Within HSE06 on r2SCAN geometries, an O atom (bonded to 2 In and 1 Ga; 2.80 Å from the defect) at an O vacancy holding one H (charge +1; as H on metal; the missing O was bonded to 3 Ga; nearest metals Ga at 1.6 Å, Ga at 2.8 Å, Ga at 2.9 Å, In at 3.1 Å and Ga at 3.5 Å) in amorphous In-Ga oxide (In:Ga = 1:2) (remark: such values missed their lab check; a learned potential made the glass; the sign means little, as η is near 1) is found to have a quadrupole coupling C_Q of ¹⁷O of -4.17 MHz.

Within LAK on r2SCAN geometries, an O atom (bonded to 3 Ga; 2.81 Å from the defect) at an O vacancy holding one H (charge +1; as H on metal; the missing O was bonded to 3 Ga; nearest metals Ga at 1.9 Å, Ga at 1.9 Å, Ga at 2.2 Å, Ga at 3.2 Å and Ga at 3.4 Å) in Ga₂O₃ (amorphous) (remark: such values missed their lab check; a learned potential made the glass) is found to have a quadrupole coupling C_Q of ¹⁷O of 4.80 MHz.

Within HSE06 on r2SCAN geometries, an O atom (bonded to 1 In and 2 Ga; to 1 In and 3 Ga without the defect; 3.13 Å from the defect) at an O vacancy (charge 0; the missing O was bonded to 3 Ga; nearest metals Ga at 1.5 Å, Ga at 2.0 Å, Ga at 2.1 Å, In at 3.5 Å and Ga at 3.7 Å) in amorphous In-Ga oxide (In:Ga = 1:5) (remark: such values missed their lab check; a learned potential made the glass) is found to have a quadrupole coupling C_Q of ¹⁷O of 3.58 MHz.

Within HSE06 on r2SCAN geometries, an O atom (bonded to 1 In and 2 Ga; 2.56 Å from the defect) at interstitial H (charge -1; as H on metal; nearest metals Ga at 1.8 Å, In at 2.1 Å, In at 2.3 Å, In at 3.0 Å and Ga at 3.3 Å) in In-Ga-O in the amorphous phase (In:Ga at. ratio 1:1) (remark: such values missed their lab check; a learned potential made the glass; usually not the lowest form at this charge) is found to have a quadrupole coupling C_Q of ¹⁷O of 4.34 MHz.

An O atom (bonded to 3 In; 2.31 Å from the defect) at an O vacancy (charge +2; the missing O was bonded to 3 In; nearest metals In at 2.3 Å, In at 2.4 Å, In at 2.4 Å, In at 3.2 Å and In at 3.5 Å) in amorphous In-Zn oxide (In:Zn = 5:1) was studied in LAK on r2SCAN geometries (remark: such values missed their lab check; a learned potential made the glass; the sign means little, as η is near 1), where its quadrupole coupling C_Q of ¹⁷O equals -4.44 MHz.

An O atom (bonded to 1 In and 3 Zn at 1.92 to 2.16 Å) in amorphous In-Zn oxide (In:Zn = 1:3) (defect-free, quenched sample 6) was studied in LAK on r2SCAN geometries (remark: such values missed their lab check; a learned potential made the glass; the sign means little, as η is near 1), where its quadrupole coupling C_Q of ¹⁷O equals -2.35 MHz.

Within LAK on r2SCAN geometries, an O atom (bonded to 2 Ga and 1 Zn; 2.38 Å from the defect) at an O vacancy (charge 0; the missing O was bonded to 2 In and 1 Ga; nearest metals Ga at 1.5 Å, In at 2.4 Å, In at 2.5 Å, Zn at 2.9 Å and Ga at 2.9 Å) in amorphous In-Ga-Zn oxide (In:Ga:Zn = 2:3:1) (remark: such values missed their lab check; a learned potential made the glass) is found to have a quadrupole coupling C_Q of ¹⁷O of 4.88 MHz.

Within LAK on r2SCAN geometries, an O atom (neighbours Zn at 2.02 Å (which has 3 O), In at 2.16 Å (5 O), In at 2.20 Å (6 O), In at 2.24 Å (6 O); 3.2 Å from the defect) at interstitial H (charge -1; as H on metal; nearest metals Zn at 1.6 Å, Zn at 1.7 Å, In at 2.9 Å, In at 3.3 Å and Zn at 3.6 Å) in In-Zn-O in the amorphous phase (In:Zn at. ratio 2:1) (remark: such values missed their lab check; a learned potential made the glass; usually not the lowest form at this charge; includes a lasting rearrangement of the glass) is found to have a quadrupole coupling C_Q of ¹⁷O of -1.81 MHz and a field-gradient asymmetry η of 0.70.

Within r²SCAN, an O atom (bonded to 2 Ga and 1 Zn; 2.76 Å from the defect) at interstitial H (charge -1; as a hydroxyl; nearest metals Zn at 2.4 Å, Ga at 2.6 Å, Zn at 2.6 Å, Ga at 2.6 Å and Zn at 3.0 Å) in amorphous Ga-Zn oxide (Ga:Zn = 1:2) (remark: such values missed their lab check; a learned potential made the glass; metals trap two of the electrons, and in HSE06 such forms are almost never as stable as charge +1) is found to have a quadrupole coupling C_Q of ¹⁷O of 5.77 MHz and a field-gradient asymmetry η of 0.48.

An O atom (bonded to 2 In and 2 Zn; 3.32 Å from the defect) at an O vacancy holding one H (charge -1; as H on metal; the missing O was bonded to 2 In and 2 Zn; nearest metals Zn at 1.5 Å, In at 1.7 Å, Zn at 2.1 Å, In at 2.5 Å and In at 3.5 Å) in amorphous In-Ga-Zn oxide (In:Ga:Zn = 2:1:3) was studied in r²SCAN (remark: such values missed their lab check; a learned potential made the glass; it may ionize in a larger cell; metals trap two of the electrons, and in HSE06 such forms are almost never as stable as charge +1; the sign means little, as η is near 1), where its quadrupole coupling C_Q of ¹⁷O equals -1.81 MHz and its field-gradient asymmetry η equals 0.90.

An O atom (bonded to 1 In and 3 Zn; 3.31 Å from the defect) at an O vacancy with one H 2.9 Å away (charge -1; as H on metal; the missing O was bonded to 1 In and 3 Zn; the metals nearest to the vacant site are Zn at 1.5 Å, Zn at 1.6 Å, Zn at 1.9 Å, In at 2.7 Å and In at 2.9 Å) in In-Zn-O in the amorphous phase (In:Zn at. ratio 1:2) was studied in LAK on r2SCAN geometries (remark: such values missed their lab check; a learned potential made the glass; metals trap two of the electrons, and in HSE06 such forms are almost never as stable as charge +1), where its quadrupole coupling C_Q of ¹⁷O equals -1.63 MHz.

Within LAK on r2SCAN geometries, an O atom (bonded to 3 In and 1 Zn; 3.40 Å from the defect) at an O vacancy (charge +2; the missing O was bonded to 3 In; nearest metals In at 2.3 Å, In at 2.4 Å, In at 2.5 Å, Zn at 3.2 Å and In at 3.4 Å) in amorphous In-Ga-Zn oxide (In:Ga:Zn = 2:1:2) (remark: such values missed their lab check; a learned potential made the glass; includes a lasting rearrangement of the glass) is found to have a quadrupole coupling C_Q of ¹⁷O of -2.90 MHz.

Within r2SCAN with semicore states, an O atom (bonded to 1 In, 1 Ga and 1 Zn at 1.82 to 2.06 Å) (the 3rd highest in coupling of 3 such) in non-crystalline In–Ga–Zn oxide with [In]:[Ga]:[Zn] = 1:3:6 (pristine structure from quench run 7) (remark: such values missed their lab check; a learned potential made the glass) is found to have a quadrupole coupling C_Q of ¹⁷O of 4.95 MHz.

An O atom (bonded to 3 In; 3.73 Å from the defect) at interstitial H (charge +1; as a hydroxyl; nearest metals In at 2.3 Å, In at 2.5 Å, In at 2.8 Å, In at 2.8 Å and In at 2.8 Å) in In-Ga-O in the amorphous phase (In:Ga at. ratio 2:1) was studied in LAK on r2SCAN geometries (remark: such values missed their lab check; a learned potential made the glass; the sign means little, as η is near 1), where its quadrupole coupling C_Q of ¹⁷O equals 4.15 MHz.

Within HSE06 on r2SCAN geometries, an O atom (bonded to 1 In and 2 Ga; 2.70 Å from the defect) at an O vacancy holding one H (charge +1; as H on metal; the missing O was bonded to 3 Ga and 1 Zn; nearest metals Ga at 1.8 Å, Ga at 2.0 Å, Ga at 2.4 Å, Zn at 2.6 Å and Ga at 3.6 Å) in non-crystalline In–Ga–Zn oxide with [In]:[Ga]:[Zn] = 1:4:1 (remark: such values missed their lab check; a learned potential made the glass) is found to have a quadrupole coupling C_Q of ¹⁷O of 5.95 MHz.

Within r²SCAN, an O atom (bonded to 2 In and 1 Ga; to 3 In and 1 Ga without the defect; 2.37 Å from the defect) at an O vacancy (charge +2; the missing O was bonded to 2 In and 1 Ga; nearest metals Ga at 2.1 Å, In at 2.4 Å, In at 2.4 Å, Zn at 2.9 Å and In at 3.5 Å) in non-crystalline In–Ga–Zn oxide with [In]:[Ga]:[Zn] = 10:1:1 (remark: such values missed their lab check; a learned potential made the glass) is found to have a quadrupole coupling C_Q of ¹⁷O of 4.88 MHz and a field-gradient asymmetry η of 0.50.